Formula; Space group; Case; experiment; Functional; Remark; Result
AgCuBr₂; P4̄m2, No. 115; -; -; DFT-PBE; -; mean atomic volume 27.1 Å³/atom
MoO₂Br₂; Cc, No. 9; ultrathin sheet, layer count 2; -; rev-vdW-DF2; -; EA 5.91 eV
ordered Hf₀.₅Ti₀.₅O₂(1 0 0) surface; Pmn2₁, No. 31; 7.8 Å thick layer; -; vdW-DF-cx; -; ionisation energy 7.45 eV
Pd₂PtFe₃; P4/mmm, No. 123; -; -; EAM (force field); -; compression modulus 184 GPa
hcp Cu; P63/mmc; (0001) surface, 16.5 Å film; -; DFT-PBEsol; -; electronic DOS in a window of about ±0.2 eV centered on the Fermi energy 0.340 states/eV per atom
vacancy-ordered double perovskite SnCs₂Cl₆(1 1 1) surface; Fm3̄m, No. 225; 18.6 Å thick layer; -; DFT (LDA); -; EA 4.48 eV
AlTi(0 0 1) surface; C2/m, No. 12; 8.6 Å thick layer; -; DFT-PBEsol; -; "average nearest-neighbor distance ⟨dNN⟩ 2.722 Å; separation of the film's two opposite outermost atomic planes 6.606 Å; closest atom–atom distance 2.710 Å"
ordered HgS₀.₅Te₀.₅; R3m, No. 160; -; -; DFT-PBEsol; -; mean atomic volume 30.0 Å³/atom
SnSi7; Amm2; Al substituting for Sn, 1 in 4; -; PET-MAD-S 1.6 (machine-learned potential); -; ΔE_sub -0.04 eV
ordered Hg₀.₈Cd₀.₂Se₀.₂Te₀.₈(112̄0) surface; R3m, No. 160; 9.1 Å thick layer; -; DFT-PBEsol; -; EA 4.31 eV
Ti2GeSi3; C2; (100) surface, 4.2 Å film; -; DFT (r2SCAN); doubtful: it includes the strain energy of another functional's geometry; surface energy 1.52 J/m^2
VTa₂C₃; Immm, No. 71; -; -; DFT (r2SCAN); without LO-TO splitting; highest-frequency Γ mode without LO–TO splitting 704 cm⁻¹
ordered AlAs₀.₇₅P₀.₂₅; P4̄3m, No. 215; -; -; DFT (r2SCAN); -; "crystallographic density Dx 3.381 g/cm³; average nearest-neighbor distance ⟨dNN⟩ 2.418 Å; unit-cell parameter a 5.632 Å; mean bond length at the P site for 4-fold coordination 2.398 Å; mean bond length at the As site for 4-fold coordination 2.452 Å"
CdYCsTe₂Se; Cmcm, No. 63; -; -; HSE06@PBE; -; calculated energy gap 2.34 eV
ordered SnSi₁.₅Ge₁.₅C; R3m, No. 160; -; -; DFT (r2SCAN); -; "unit-cell parameter a 3.760 Å; unit cell dimension c 47.07 Å; crystallographic density Dx 4.873 g/cm³; average nearest-neighbor distance ⟨dNN⟩ 2.207 Å; closest atom–atom distance 1.897 Å"
MgO(0 0 1) surface; -; 6.3 Å thick layer; bulk MgO (rock-salt, Fm-3m): band gap 8.0 eV (approximate value); vdW-DF-cx; -; calculated Eg (direct) 3.693 eV
AlGaNP; P3m1, No. 156; -; -; PET-MAD-S 1.6 (machine-learned potential); -; mean atomic volume 15.5 Å³/atom
Sn₃TiS₇Se; -; neutral vacant tin site (next to 5 S and 1 Se) in a sheet, supercell size: 36 atoms; -; DFT-PBE; -; "calculated largest Eg near the Fermi energy 0.365 eV; calculated HOMO-LUMO gap 0.365 eV"
TaZrHf₂O₈; Amm2, No. 38; neutral vacant oxygen site (site 2 of 6), 24 atoms per supercell, pure elements as reference; -; SevenNet-l3i5 (machine-learned potential); -; formation enthalpy 4.19 eV
Hf5SiN8; F-43m; neutral Hf vacancy (4-fold site), 28-atom cell; -; DFT (LDA); -; "calculated largest Eg near the Fermi energy 1.105 eV; calculated HOMO-LUMO gap 0.000 eV"
ZnAg₃(1 1 1) surface; Pm3̄m, No. 221; 6.9 Å thick layer; -; vdW-DF; -; electronic DOS in a window of about ±0.2 eV centered on the Fermi energy 0.322 states/eV per atom
Ba2Pb2Zr3NbO12; I4mm; -; -; MACE-MPA-0 (machine-learned potential); -; mean atomic volume 15.0 Å³/atom
BiSb₃Te₆; -; neutral vacant tellurium site (site 6 of 6) in a sheet, supercell size: 20 atoms; -; DFT-PBEsol; -; "vertical distance between the top and bottom atoms 7.337 Å; average outward breathing displacement of the defect's nearest neighbours -0.062 Å; maximum host-atom displacement Δr_max 0.202 Å"
Ni2SbTe2; P63/mmc; Mn substituting for Ni, 8.33% Mn; -; DFT (LDA); -; "electronic DOS in a window of about ±0.4 eV centered on the Fermi energy 0.555 states/eV per atom; degree of spin polarisation around EF -0.85 %; total spin magnetic moment of the cell 3.105 μ_B; highest spin moment of any atom 3.331 μ_B"